crystal	symmetry	method	remark	MgZrTiO5–MgHfTiO5 mixing energy (Amm2 endmembers as reference) [meV atom⁻¹]
ordered MgHf0.5Zr0.5TiO5	Cm	r2SCANh	doubtful: it includes the strain energy of another functional's geometry	0.082